Computed values

r2SCAN+rVV10 predicts that Pnma BaCu2S2 (100) grown on P4mm PbTiO3 (100) has a work of separation per unit area of 1.27 J m-2, a smallest cross-interface atomic separation of 2.25 Å and an interfacial dipole shift of -0.150 eV.
r2SCAN+rVV10 with HSE06 band edges predicts that Cmc21 HfGeTe4(010) on P42/mnm SnO2(100) has a valence band offset Ev(film) − Ev(substrate) of 3.23 eV and a conduction band offset Ec(film) − Ec(substrate) of 1.03 eV.
HSE06 hybrid DFT predicts that rhombohedral SnGe7Te8 in No. 160 has an electron complexity factor (HSE06) of 1.7, a smallest principal electron effective mass (HSE06) of 0.12 m_e, a me* (HSE06, heaviest direction) of 0.42 m_e, a minimum same-k energy spacing from the lowest conduction band to the next near the conduction band minimum in HSE06 of 0.02 eV, an assured HSE06 conduction-band complexity factor of 1.7 and an assured DOS mass md* for electrons from HSE06 of 0.32 m_e.
r2SCAN+rVV10 predicts that P4/mmm TiAlN2 (001) [rock salt (100)] grown on P63/mmc Mg (10-10) has a work of separation per unit area of 1.30 J m-2, a smallest cross-interface atomic separation of 2.22 Å and a Φ(film) − Φ(substrate) of -1.93 eV.
r2SCAN+rVV10 predicts that tetragonal Ba2CuScO4 in No. 123 has a r2SCAN+rVV10 work of adhesion Wad with Ag(001) of 0.49 J m-2, a γ_int with Ag(001) (r²SCAN+rVV10) of 1.91 J m-2 and an adhesion-to-cohesion ratio for contact with silver (001) at the r²SCAN-rVV10 level of 0.19.
r2SCAN+rVV10 with HSE06 band edges predicts that monolayer SnSe2 on a W (110) electrode (remark: the sheet didn't stay whole; this method failed a lab check: a barrier's change between two contacts, against spectra) has a Schottky barrier height for electrons of 0.413 eV and a Schottky barrier height for holes of 1.02 eV.
r2SCAN+rVV10 with HSE06 band edges gives a F-43m ZnSe (110)/I41/a SrZnF4 (001) heterostructure, lattice match 2 a valence band offset Ev(film) − Ev(substrate) of 4.01 eV and a conduction band offset Ec(film) − Ec(substrate) of -1.30 eV.
r2SCAN+rVV10 with HSE06 band edges gives an I41/amd HfSiO4 (100)/P-3m1 ZrSe2 (0001) heterostructure a valence band offset Ev(film) − Ev(substrate) of -3.40 eV and a conduction band offset Ec(film) − Ec(substrate) of 3.05 eV.
r2SCAN meta-GGA predicts that cubic V3Si (remark: the magnetic order is undecided) has a site magnetic moment (max.) of 0.18 μ_B, a spontaneous magnetization of 0.17 T, a modulus of the electron spin polarization P(EF) of 32 % and a lowest energy among non-FM spin configurations, referenced to FM of 4 meV per magnetic atom.
r2SCAN+rVV10 gives Pnnm OsAs2(010) on I-42d ZnCN2(110), fit 2 a work of separation per unit area of 0.559 J m-2, a smallest cross-interface atomic separation of 1.98 Å and an interfacial dipole shift of -0.544 eV.
r2SCAN+rVV10 with HSE06 band edges gives a P21/c Ag2SiS3 (10-1)/P63/mmc MoSe2 (0001) heterostructure a valence band offset Ev(film) − Ev(substrate) of -0.815 eV and a conduction band offset Ec(film) − Ec(substrate) of 0.291 eV.
r2SCAN+rVV10 with HSE06 band edges gives Imm2 SrSi6N8 (010) contacted by P63/mmc Co (10-10) (remark: this method failed a lab check: a barrier's change between two metals on one substrate) a Schottky barrier height for electrons of 2.51 eV and a Schottky barrier height for holes of 1.93 eV.
r2SCAN+rVV10 with HSE06 band edges predicts that Cmcm FeAl6(100) on Pm-3m Na3OCl(110) (remark: this method failed a lab check: a barrier's change between two metals on one substrate) has a Schottky barrier height for electrons of 0.181 eV and a Schottky barrier height for holes of 3.48 eV.
r2SCAN+rVV10 predicts that P-3m1 TiSe2 (0001) grown on P63/mmc PdTe (0001), lattice match 2 has a smallest cross-interface atomic separation of 3.32 Å.
r2SCAN+rVV10 predicts that R-3m B6As(01-12) on P63/mmc MoTe2(0001), fit 2 has a work of separation per unit area of 0.455 J m-2, a smallest cross-interface atomic separation of 2.43 Å and an interfacial dipole shift of 0.0105 eV.
r2SCAN+rVV10 with HSE06 band edges predicts that Fm-3m CaO (100) contacted by C2/m CuAl (11-2) (remark: this method failed a lab check: a barrier's change between two metals on one substrate) has a Schottky barrier height for electrons of 2.02 eV and a Schottky barrier height for holes of 3.29 eV.
r2SCAN+rVV10 predicts that Cmcm ScSi(111) on Cmcm ScGe(111) has a work of separation per unit area of 2.74 J m-2, a smallest cross-interface atomic separation of 2.51 Å and a Φ(film) − Φ(substrate) of -0.0511 eV.
HSE06 with r2SCAN's spin-orbit shift gives a vertical PtSSe/PtTeS heterostructure of monolayers a computed energy gap of the bottom layer of 1.23 eV and a computed energy gap of the top layer of 2.11 eV.
r2SCAN+rVV10 predicts that Pnma MoO3 (100) grown on Fm-3m BaF2 (111) has a work of separation per unit area of 0.255 J m-2, a smallest cross-interface atomic separation of 2.84 Å and an interfacial dipole shift of 0.0247 eV.
r2SCAN+rVV10 predicts that Fm-3m Cu (100) grown on R-3m B6P (10-11), lattice match 2 has a smallest cross-interface atomic separation of 2.13 Å and an interfacial dipole shift of -1.24 eV.
r2SCAN+rVV10 predicts that R3m InSe(0001) on P4mm BaTiO3(100) has a work of separation per unit area of 0.334 J m-2, a smallest cross-interface atomic separation of 3.08 Å and an interfacial dipole shift of -0.253 eV.
r2SCAN+rVV10 with HSE06 band edges predicts that I4mm BaSrTi2O6(100) [perovskite (110)] on I-42d CuInSe2(110) has a valence band offset Ev(film) − Ev(substrate) of -2.94 eV and a conduction band offset Ec(film) − Ec(substrate) of -0.379 eV.
r2SCAN+rVV10 gives R-3m PtTe (0001) grown on R-3c Ga2O3 (0001) a smallest cross-interface atomic separation of 2.91 Å and an interfacial dipole shift of -0.792 eV.
r2SCAN+rVV10 gives P4/mmm TaRu (101) grown on Fm-3m Pd (111), lattice match 2 a work of separation per unit area of 4.82 J m-2, a smallest cross-interface atomic separation of 2.42 Å and a Φ(film) − Φ(substrate) of -0.581 eV.
r2SCAN+rVV10 gives P63/mmc MoTe2(0001) on Fm-3m SrS(100) a work of separation per unit area of 0.352 J m-2, a smallest cross-interface atomic separation of 3.75 Å and an interfacial dipole shift of 0.192 eV.
r2SCAN+rVV10 predicts that Im-3m Na(110) on I4/mcm TiSb2(101) has a work of separation per unit area of 1.09 J m-2, a smallest cross-interface atomic separation of 2.97 Å and a Φ(film) − Φ(substrate) of -1.38 eV.
r2SCAN with HSE06 band edges gives Pb3Zr on amorphous Al2O3 (remark: a learned potential made the glass; doubtful) a Schottky barrier height for holes of 4.46 eV.
r2SCAN+rVV10 predicts that P212121 BaGeO3 (001) grown on F-43m InP (100) has a work of separation per unit area of 0.779 J m-2, a smallest cross-interface atomic separation of 2.16 Å and an interfacial dipole shift of -1.65 eV.
r2SCAN+rVV10 gives I4/mcm Ta5Si3 (211) grown on P4/nmm Ba2OTe (001) a smallest cross-interface atomic separation of 2.84 Å and an interfacial dipole shift of 1.84 eV.
r2SCAN with HSE06 band edges gives Ir/BAs (001) (remark: this method failed a lab check: a barrier's change between two contacts on one III–V crystal; this method failed a lab check: a barrier's change between two nitrides or other such compounds on Si or Ge) a Schottky barrier height for electrons of 1.24 eV and a Schottky barrier height for holes of 0.523 eV.
r2SCAN+rVV10 gives R-3m GaGeTe(0001) on F-43m GaAs(111)B a work of separation per unit area of 0.360 J m-2, a smallest cross-interface atomic separation of 2.71 Å and an interfacial dipole shift of -0.851 eV.
r2SCAN+rVV10 with HSE06 band edges predicts that Fdd2 Sr3P4 (010) contacted by Im-3m Mo (111) (remark: this method failed a lab check: a barrier's change between two metals on one substrate) has a Schottky barrier height for electrons of 0.412 eV and a Schottky barrier height for holes of 1.09 eV.